vdW-DF-cx gives VRu2Zn (space group P4/mmm) (remark: doubtful: it includes the strain energy of another functional's geometry) a ΔEf of -0.29 eV atom⁻¹.

PBEsol gives Ti8Zn3Pt (space group C2/m) a ΔEf of -0.31 eV atom⁻¹.

MS1 predicts that ZrTi2Si6 (space group C222) has a ΔEf of -0.37 eV atom⁻¹.

r2SCAN+D3(BJ) gives Mg2CdZnS4 (space group I-42m) a ΔEf of -1.32 eV atom⁻¹.

PET-MAD-S 1.6 (machine-learned potential) gives CsLiZrBr4Cl2 (space group C2) a ΔEf of -2.00 eV atom⁻¹.

PET-OMAD-S (machine-learned potential) gives Rb2AuCl (space group Cmcm) a ΔEf of -1.04 eV atom⁻¹.

RPA@r2SCAN predicts that Nb2Tl (space group I4/mmm) has a ΔEf of 0.16 eV atom⁻¹.

HSE06 predicts that CuRh3Al4 (space group Im-3m) has a ΔEf of -1.04 eV atom⁻¹.